DFT results

r2SCAN+D3(BJ) predicts that a F substitutional on O (F_O) (4-fold site) in Ca1 Cu2 O3 (space group #59) (1 in 24) has a substitution energy E_sub of -0.8 eV. r2SCAN+rVV10 predicts that a 2D slab of Mn1 Sb1 Te1 (space group #156) (2 layers) has a net magnetic moment μ of 1.0 μB/atom. HSE06 hybrid DFT gives Nb8 Ni1 (space group #139) (remark: doubtful: it includes the strain energy of another functional's geometry) a formation energy of 0.0 eV/atom. HSE12 gives the (100) surface of KNa4I5 (space group Immm) (4.6 Å film) a valence band maximum below the vacuum level of 6.6 eV.